First-principles data

CuAu-ordered GaAlN2, +1.5% (110) biaxial strain; PBE+D3(BJ); total energy per atom referenced to zero strain 3.924 meV per atom; mean in-plane normal stress in the tension-positive convention 3.689 GPa
orthorhombic MnFeNi2 (Imm2, #44), +0.5% (001) biaxial strain; MACE-MPA-0 (machine-learned potential); total energy per atom referenced to zero strain 0.479 meV per atom; mean in-plane normal stress in the tension-positive convention 1.295 GPa
rhombohedral CsMnCl3 (cesium manganese chloride) (R-3m, #166), uniaxially strained by +1.5% along [1-100]; PET-OMat-S (machine-learned potential) (remark: not the ground state); total energy per atom referenced to zero strain 0.510 meV per atom; uniaxial stress (+ tensile, − compressive) 0.365 GPa
B2 WMo, uniaxially strained by -4.5% along [111]; PET-OMAD-S (machine-learned potential); total energy per atom referenced to zero strain 31.89 meV per atom; uniaxial stress (+ tensile, − compressive) -15.83 GPa
tetragonal LaIrSi3 (I4mm, #107), -1.5% (110) biaxial strain; MACE-MPA-0 (machine-learned potential); total energy per atom referenced to zero strain 6.035 meV per atom; mean in-plane normal stress in the tension-positive convention -3.529 GPa
calcite-type AlBO3 (R-3c), -1.5% biaxial strain in the (0001) plane; DFT-PBEsol; total energy per atom referenced to zero strain 7.301 meV per atom; mean in-plane normal stress in the tension-positive convention -9.509 GPa
ZrSiO4 (F-43m), -1.5% biaxial strain in the (110) plane, other dimensions held; SevenNet-0 (machine-learned potential); total energy per atom referenced to zero strain 7.871 meV per atom; mean in-plane normal stress in the tension-positive convention -3.586 GPa
tetragonal BaCrSb2 (I4/mmm, #139), uniaxially strained by -2.25% along [001]; SevenNet-0 (machine-learned potential); total energy per atom referenced to zero strain 1.619 meV per atom; uniaxial stress (+ tensile, − compressive) -0.797 GPa